Computed values

When IrHf2VO8 (Cmm2) is calculated with MACE-MPA-0 (machine-learned potential), the V/N is 11.8 Å³/atom.